r2SCAN meta-GGA predicts that the 13 non-hydroxyl O atoms (those within 4 Å of the defect) at interstitial H (charge -1; as a hydroxyl; nearest metals Ga at 2.4 Å, Zn at 2.6 Å, Ga at 2.6 Å, In at 2.7 Å and In at 2.9 Å) in amorphous InGaZnO4 (cooled at 3 K/ps) (remark: not checked against measurements; a learned potential made the glass; metals trap two of the electrons, and in HSE06 such forms are almost never as stable as charge +1; includes a lasting rearrangement of the glass; without the cell's charged background, about 0.2 eV higher per unit of positive charge) has a mean initial-state O 1s binding-energy shift (relative to the same atoms without the defect) of -0.13 eV.